Calculated properties

## Li2AcBS4 [I-42m, tetragonal]
HSE06 results
calculated least direct gap: 2.83 eV
calculated band gap with spin-orbit coupling: 2.84 eV
calculated least direct gap with spin-orbit coupling: 2.84 eV

## intermetallic Sr2MgAu4Al3 [P-4m2, tetragonal]
r²SCAN results
volume: 21.9 Å³/atom

## Ir2Ta9S6 (iridium tantalum sulfide) [P-62m, hexagonal]
r²SCAN results
states at the Fermi level per eV per atom of its element (Ir 5d): 0.48
states at the Fermi level per eV per atom of its element (Ta 5d): 0.46
states at the Fermi level per eV per atom of its element (S 3p): 0.054

## intermetallic Ni3Cu [P4/mmm, tetragonal]
r²SCAN results
interband ε2 (0.5 eV): 124
interband ε2 (0.75 eV): 81
interband ε2 (1 eV): 47
interband ε2 (1.25 eV): 38
interband ε2 (1.5 eV): 29
interband ε2 (2 eV): 19

## Cs2Cu3CoF10 (cesium copper cobalt fluoride) [P-1, triclinic]
r2SCAN+U results
electron density of states mass: 5.1 m_e
effective density of conduction states at 300 K: 2.9e+20 per cm³
distance to the next conduction band of its spin: 0.16 eV
distance to the conduction bottom of the other spin: 2.56 eV
hole mass: 7.1 m_e
hole density of states mass: 6.2 m_e

## Sr3OS2 [C2/c]
r²SCAN results
elastic constant (C44): 31.1 GPa
elastic constant (C55): 36.1 GPa
elastic constant (C66): 29.2 GPa
elastic constant (C15): 0.7 GPa
elastic constant (C25): 0.5 GPa
elastic constant (C35): 0.8 GPa

## intermetallic Pd8Sn2Bi [C2/m, monoclinic]
r²SCAN results
colour CIELAB (L*): 78
colour CIELAB (a*): 1
colour CIELAB (b*): 2
colour CIELAB (C*): 2

## intermetallic FeNi2Ir [Pmmn, orthorhombic]
r²SCAN results
colour CIELAB (L*): 85
colour CIELAB (a*): -1
colour CIELAB (b*): -1
colour CIELAB (C*): 1

## intermetallic SrCu4Ga4 [I4/m, tetragonal]
r²SCAN results
states at the Fermi level: 0.17 per eV per atom

## CsSmO2 [P63/mmc]
r²SCAN results
electrons per atom (filled shells, Cs 5p): 5.9
band centre from the valence band top (filled shells, Cs 5p): -7.80 eV
electrons per atom (filled shells, Sm 5d): 1.3
band centre from the valence band top (filled shells, Sm 5d): -1.50 eV
electrons per atom (filled shells, O 2p): 5.0
band centre from the valence band top (filled shells, O 2p): -0.97 eV

## KMgMnBr6 [P-31c]
r2SCAN+U+rVV10 results
nearest neighbours (Mn–Br): 2.59 Å
nearest neighbours (Mg–Br): 2.65 Å
nearest neighbours (K–Br): 3.22 Å

## K2Cu2Te5 (potassium copper telluride) [Cmcm, orthorhombic]
r2SCAN+rVV10 results
reflectance (450 nm): 30 %
reflectance (550 nm): 38 %
reflectance (633 nm): 34 %
reflectance (650 nm): 34 %